At the r2SCAN+rVV10 level, RbIn₂GaI₈ in P3̄ shows a mean energy of the filled gallium 4s states measured from the valence band edge of -3.26 eV, a number of electrons in occupied 4p states per Ga atom of 1.1, a number of electrons in occupied 5p states per I atom of 5.3 and a mean energy of the filled iodine 5p states measured from the valence band edge of -1.98 eV. At the r2SCAN+rVV10 level, RbKCeCl₆ in P3̄1c shows a mean energy of the filled cerium 4f states measured from the valence band edge of -0.60 eV, a number of electrons in occupied 3p states per Cl atom of 5.5 and a mean energy of the filled chlorine 3p states measured from the valence band edge of -0.86 eV. According to r2SCAN+rVV10, RbTlCdI₄ in P2₁/m has a mean energy of the filled cadmium 4d states measured from the valence band edge of -7.66 eV, a number of electrons in occupied 5p states per I atom of 5.5 and a mean energy of the filled iodine 5p states measured from the valence band edge of -1.13 eV. According to r2SCAN+rVV10, Rb₃MnSc₃S₈ in R3̄m has a mean energy of the filled sulfur 3p states measured from the valence band edge of -2.09 eV. According to r2SCAN+rVV10, RbKHfS₃ in C2/c has a mean energy of the filled sulfur 3p states measured from the valence band edge of -1.66 eV.